Crystal  Case  Functional  Remark  Result
SiHCl2 adsorbed on Si-terminated NiSi2(111) precovered with 5.2 CH2CHCH2 per nm²  1.15 nm² cell  rev-vdW-DF2  the surface itself rearranges; the layer has a lower arrangement that the search missed; the search may have missed a lower arrangement of the layer  minimum Si-Si bond length between adsorbate and surface 2.46 Å; maximum Cl–Si bond distance in the adsorbate 2.10 Å; Si–H bond distance in the adsorbate 1.48 Å
Si adatom on Mo(110) precovered with 11.4 Si atoms per nm²  surface cell area 1.75 nm²  rev-vdW-DF2  -  minimum Si-Si bond length between adsorbate and surface 2.43 Å; shortest Si-Mo distance (adsorbate Si, surface Mo) 2.67 Å
SiHI2 adsorbate on tetragonal MoSi2(112) (Si termination) precovered with C6H6 at 1.8 nm⁻²  surface cell area 1.65 nm²  rev-vdW-DF2  -  minimum Si-Si bond length between adsorbate and surface 2.38 Å; I–Si bond distance in the adsorbate 2.51 Å; Si–H bond distance in the adsorbate 1.50 Å
SiHCl2 adsorbed on (111)-oriented, Ni/Si-terminated NiSi after prior adsorption of 2.6 PF3 per nm²  surface cell area 1.16 nm²  rev-vdW-DF2  -  minimum Si-Si bond length between adsorbate and surface 2.37 Å; maximum Cl–Si bond distance in the adsorbate 2.09 Å; Si–H bond distance in the adsorbate 1.48 Å
SiH2Cl adsorbed on the Si-terminated Mo3Si(110) surface pre-covered by 17.7 F nm⁻²  surface cell area 1.35 nm²  rev-vdW-DF2  the surface itself rearranges  minimum Si-Si bond length between adsorbate and surface 2.40 Å; Si–H bond distance in the adsorbate 1.49 Å; Si–Cl bond distance in the adsorbate 2.06 Å